Computed values

tetragonal YBaAs in I4/mmm, no. 139 by vdW-DF-C09 => density of electronic states g(E) within roughly 0.4 eV on either side of the Fermi level 1.046 states/eV per atom
monoclinic Pd2Co2Ti3As4 in Pm, no. 6, Au_Pd (10-fold site), substituted fraction x = 1/6 by HSE03 => density of electronic states g(E) within roughly 0.4 eV on either side of the Fermi level 0.385 states/eV per atom
tetragonal SnInMg14 in P4/mmm, no. 123, Cd_Mg (site 2 of 5), substituted fraction x = 1/28 by LDA => density of electronic states g(E) within roughly 0.4 eV on either side of the Fermi level 0.403 states/eV per atom
trigonal Al5Ag in P3m1, no. 156 by MS1 => density of electronic states g(E) within roughly 0.4 eV on either side of the Fermi level 0.359 states/eV per atom
tetragonal Sn4Ni3PdSr2 in P-4m2, no. 115, Sn_i (q = 0), supercell of 30 atoms by r²SCAN+rVV10 => density of electronic states g(E) within roughly 0.4 eV on either side of the Fermi level 0.512 states/eV per atom
hexagonal AlTa2HfC2 in P63/mmc, no. 194 by r²SCAN => density of electronic states g(E) within roughly 0.4 eV on either side of the Fermi level 0.261 states/eV per atom
monoclinic Pt9Ca2Sr in C2/m, no. 12 by BEEF-vdW => density of electronic states g(E) within roughly 0.4 eV on either side of the Fermi level 0.578 states/eV per atom
YPd5Si in P4/mmm, neutral Pd vacancy (11-fold site), 28-atom cell by HSE06 => density of electronic states g(E) within roughly 0.4 eV on either side of the Fermi level 0.147 states/eV per atom